{"compound": "MgY2SiO6", "space_group": "R-3", "method": "MACE-MPA-0 (machine-learned potential)", "heat of formation [eV per atom]": -3.3}
{"compound": "Al8P2As4BiSb", "space_group": "I-42m", "method": "PBEsol", "volume [Å^3/atom]": 24}